Simulation summary

rhombohedral La4Zn3Ga (space group R-3m, #166)
functional: HSE06 hybrid DFT
DOS near EF (about ±0.2 eV): 0.876 states/eV per atom

(100)-oriented tetragonal SrPd2P4 surface (space group I4/mmm, #139), 3.4 Å thick film
functional: mBEEF
DOS near EF (about ±0.2 eV): 0.365 states/eV per atom

(110)-oriented tetragonal Zr3Ti2Ag surface (space group P4/mmm, #123), 6.5 Å thick film
functional: HSE06 hybrid DFT
remark: doubtful
DOS near EF (about ±0.2 eV): 0.969 states/eV per atom

orthorhombic Zr2VCN2 (space group Imm2, #44)
functional: r2SCAN meta-GGA
DOS near EF (about ±0.2 eV): 0.488 states/eV per atom